Simulation summary

perovskite SrTiO3 supercell of 8 formula units with 1 Ti replaced by Mg and another 2 by Ta, stress-free P1 cell, most stable ordering found, pseudocubic frame with a ≤ b ≤ c by r2SCAN+rVV10 (remark: not checked against measurements; its symmetry isn't settled; omits the quantum motion that keeps real SrTiO3 non-polar; includes local shifts around the defects) → site-averaged Ti polar displacement δ_a 0.017 Å, site-averaged Ti polar displacement δ_b 0.017 Å, mean Ti polar displacement ⟨u_c⟩ 0.048 Å